Within DD-PBE0 on HSE06 geometries, Mg on Si's site next to Sn on Si's site in α-quartz SiO2 in P3221 (charge -1, spin 1/2, about C1 symmetry, nucleus: Si with 4 O at 1.61 to 1.62 Å, 5.42 Å from the atom with the most spin) (remark: HSE06, which gave the structure, may spread the hole too far; the isotropic part lacks core polarization) is found to have a ²⁹Si a_iso of 0.56 MHz and an A_dip(²⁹Si) (A∥ = A_iso + 2A_dip) of -0.17 MHz.
Within DFT (r2SCAN), a Cu-for-Al substitution (CuAl) in α-Al₂O₃ in R3̄c, No. 167 (spin-polarized, total moment 1 μB at charge state +1 and 2 μB at charge state 0) (remark: this method missed its lab check) is found to have a (+/0) defect level above the top of the valence band of 0.18 eV and a (+/0) defect level below the bottom of the conduction band of 6.98 eV.
A P interstitial defect (Pᵢ) in Al₂SbAs in P4̄m2, No. 115 (ordered alloy) was studied in hybrid DFT (HSE06) (remark: a lower state may be missing; this method missed its lab check), where its most positive stable charge equals 1 e and its minimum stable charge q_min equals -1 e.
Within DD-r2SCAN, a P antisite on the Ga site (PGa) in GaP (spin-polarized, total moment 0 μB at charge state +2 and 1 μB at charge state +1) is found to have a (2+/+) defect level above the top of the valence band of 1.05 eV and a (2+/+) defect level below the bottom of the conduction band of 1.31 eV.
SF₆ on free-standing single-layer h-BN (molecular adsorption, coverage 0.74 nm⁻²) was studied in r2SCAN+rVV10 (remark: not checked against measurements), where its adsorption energy (negative if bound) equals -0.24 eV.
Within DFT (PBEsol), P at the fcc Cu Σ19(331)[11̄0] symmetric tilt grain boundary (solute coverage of one atom per 1.11 nm²) (remark: only its sign in r2SCAN was checked against measurements) is found to have a change in ideal work of separation per segregant atom, Rice-Wang thermodynamic model, segregant at its most favourable site on either fracture surface (negative if embrittling) of -0.78 eV.
Within LAK on r2SCAN geometries, an O atom (bonded to 1 In and 2 Zn; 3.07 Å from the defect) at an O vacancy (charge +2; the missing O was bonded to 1 In, 1 Ga and 2 Zn; nearest metals Zn at 2.6 Å, In at 2.6 Å, Ga at 2.7 Å, Zn at 2.8 Å and Ga at 3.2 Å) in amorphous multicomponent oxide with In, Ga and Zn cations in a mole ratio of 1:1:4 (remark: such values missed their lab check; a learned potential made the glass) is found to have an electric quadrupole coupling constant C_Q of the O-17 nucleus of 5.03 MHz.
Within LAK on r2SCAN geometries, an O atom (bonded to 4 Zn at 1.90 to 1.97 Å) in amorphous In-Zn oxide (In:Zn = 1:5) (defect-free, quenched sample 5) (remark: such values missed their lab check; a learned potential made the glass) is found to have an electric quadrupole coupling constant C_Q of the O-17 nucleus of 1.50 MHz.
Within r2SCAN+rVV10 on rescaled r2SCAN geometries, Arᵢ diffusion in Ni₃Si in Pm3̄m, No. 221 (at the energy minimum Ar displaces one Si atom and sits on its lattice site) (remark: not checked against measurements; the lowest interstitial has a host atom off its site, which may take a high barrier to reach; in the undisturbed crystal it would dissolve less, bind to vacancies more strongly and perhaps move faster; the small cell strains the interstitial, raising its energy; the small cell strains the saddle, raising its energy; reaching this path from the most stable site may cost more) is found to have an activation barrier for 3D migration neglecting zero-point vibrational energy of 0.72 eV and an E_m for 3D diffusion (incl. r2SCAN ZPE) of 0.71 eV.
Within r2SCAN+rVV10//rev-vdW-DF2, the reaction Hf(CH3O)(MeCp)2* → Hf(CH3O)(MeCp)* + (MeCp)* on Si-terminated HfSi(210) (axes b < c < a) (remark: this method puts whole depositions too far uphill) is found to have an energy of reaction with all species adsorbed separately of -0.23 eV.
Within r2SCAN+rVV10, Cl adatom (on S face) on free-standing Janus 2H-MoSSe monolayer (remark: not checked against measurements) is found to have a binding energy of the free neutral atom to the sheet (positive if bound) of 0.89 eV.
C2H5 adsorbed on Al-terminated Al3Ta(110) precovered with 4.3 C2H5 per nm² (1.4 nm² surface supercell) was studied in rev-vdW-DF2, where its net Bader charge of the adsorbate equals -0.68 e, its work function change upon adsorption, ΔΦ equals -0.01 eV and its largest harmonic frequency of the adsorbed species equals 3012 cm-1.